Simulation summary

According to GGA-PBEsol, a (11-20) slab of rhombohedral CsSmS2 in R-3m (4.2-Å-thick slab) has a surface formation energy of 0.46 J m-2.

At the SG4 level, the (11-20) surface of Be6NiZn in R-3m (5.5 Å film) (remark: doubtful: it includes the strain energy of another functional's geometry) shows a surface formation energy of 1.96 J m-2.

At the GGA-PBEsol level, a (0 1 0) slab of orthorhombic ordered In0.5Al0.5N in Pna21 (6.6-Å-thick slab) shows a surface formation energy of 1.86 J m-2.

At the SevenNet-0 (machine-learned potential) level, the (101) surface of RhAuIn4 in P4/mmm (3.7 Å film) shows a surface formation energy of 0.54 J m-2.

At the SevenNet-0 (machine-learned potential) level, a (1 0 1) slab of tetragonal CaCu8As4 in I4/m (10.7-Å-thick slab) shows a surface formation energy of 0.74 J m-2.

According to AM05, the (110) surface of ScAg4 in I4/m (13.8 Å film) (remark: doubtful: it includes the strain energy of another functional's geometry) has a surface formation energy of 1.50 J m-2.

According to HSE, a (0 0 1) slab of orthorhombic CaO2 in Immm (11.4-Å-thick slab) has a surface formation energy of 0.73 J m-2.

At the GGA-PBEsol level, a (11-20) slab of trigonal YIr2O6 in P-31m (5.2-Å-thick slab) (remark: not the ground state; doubtful) shows a surface formation energy of 1.37 J m-2.

At the mBEEF level, a (1 1 0) slab of tetragonal TiVC in I41md (4.3-Å-thick slab) (remark: doubtful: it includes the strain energy of another functional's geometry) shows a surface formation energy of 1.95 J m-2.

According to r2SCAN+SOC, the (10-10) surface of TiNb2Ru3 in P-3m1 (11.4 Å film) has a surface formation energy of 2.37 J m-2.

According to r2SCAN+rVV10, the (001) surface of PbAl2TiO6 in C2/c (11.1 Å film) has a surface formation energy of 1.15 J m-2.

According to HISS, the (010) surface of In3GaN2As2 in Cm (3.8 Å film) (remark: doubtful: it includes the strain energy of another functional's geometry) has a surface formation energy of 0.45 J m-2.

According to r2SCAN+rVV10, a (0001) slab of hexagonal CrRh2 in P63/mmc (12.7-Å-thick slab) has a surface formation energy of 1.88 J m-2.

According to HSE, a (1 1 0) slab of cubic ordered Ba0.5Sr0.5 in Fd-3m (10.1-Å-thick slab) (remark: doubtful: it includes the strain energy of another functional's geometry) has a surface formation energy of 0.31 J m-2.

According to r²SCAN, a (1 0 0) slab of tetragonal SrIr2Si2 in P4/nmm (4.1-Å-thick slab) has a surface formation energy of 1.35 J m-2.

At the HSE level, a (1 0 1) slab of tetragonal Mg2Pt4Pd2B in I4/mmm (18.6-Å-thick slab) (remark: doubtful: it includes the strain energy of another functional's geometry) shows a surface formation energy of 1.70 J m-2.

According to HSE, a (1 1 0) slab of orthorhombic Sr2Zn3 in Cmce (7.4-Å-thick slab) (remark: doubtful: it includes the strain energy of another functional's geometry) has a surface formation energy of 0.60 J m-2.

According to r²SCAN, a (1 1 0) slab of tetragonal AgCu4 in P4/nmm (7.6-Å-thick slab) (remark: doubtful: this method may have relaxed the cell to another structure than the given one) has a surface formation energy of 1.44 J m-2.

At the r²SCAN level, a (1 1 0) slab of quaternary Heusler MnRhCoSn in F-43m (8.6-Å-thick slab) shows a surface formation energy of 1.67 J m-2.

According to GGA-PBEsol, a (1 0 0) slab of monoclinic InGa2As3 in C2 (12.3-Å-thick slab) has a surface formation energy of 0.62 J m-2.

At the PET-OMat-S (machine-learned potential) level, the (100) surface of CaRuB in P4/nmm (9.9 Å film) shows a surface formation energy of 1.22 J m-2.

At the GGA-PBEsol level, the (10-10) surface of Ti2Sn in P63/mmc (4.1 Å film) shows a surface formation energy of 1.85 J m-2.

At the HSE level, a (1 0 0) slab of tetragonal MgLaGa2Al in I-4m2 (6.5-Å-thick slab) (remark: doubtful: it includes the strain energy of another functional's geometry) shows a surface formation energy of 1.19 J m-2.

According to HSE, the (001) surface of ZrCuGe in Pnma (14.6 Å film) (remark: doubtful: it includes the strain energy of another functional's geometry) has a surface formation energy of 2.20 J m-2.

According to WC, a (1 1 0) slab of cubic SrLaAuGe in F-43m (5.3-Å-thick slab) (remark: doubtful: it includes the strain energy of another functional's geometry) has a surface formation energy of 0.77 J m-2.

At the GGA-PBEsol level, a (0 1 0) slab of monoclinic RbGeF2Cl in P21/m (9.0-Å-thick slab) shows a surface formation energy of 0.15 J m-2.

At the r2SCAN+SOC level, the (110) surface of Y2PtAg in P4/mmm (9.9 Å film) shows a surface formation energy of 1.05 J m-2.

According to HSE, the (100) surface of Mg7InSn2 in I4/mmm (9.6 Å film) (remark: doubtful: it includes the strain energy of another functional's geometry) has a surface formation energy of 0.60 J m-2.

According to DFT-LDA, a (0001) slab of rhombohedral Mg4PdZn2 in R-3m (14.4-Å-thick slab) (remark: doubtful: it includes the strain energy of another functional's geometry) has a surface formation energy of 0.85 J m-2.

According to r2SCAN+SOC, a (1 0 1) slab of tetragonal YCu4Al2 in I4/mmm (7.9-Å-thick slab) (remark: doubtful: it includes the strain energy of another functional's geometry) has a surface formation energy of 1.60 J m-2.

At the DFT-LDA level, the (001) surface of Cu2Al in Cmcm (8.5 Å film) (remark: doubtful: it includes the strain energy of another functional's geometry) shows a surface formation energy of 1.50 J m-2.

According to r²SCAN, a (11-20) slab of hexagonal Hf4InGaN2 in P-6m2 (4.8-Å-thick slab) has a surface formation energy of 1.88 J m-2.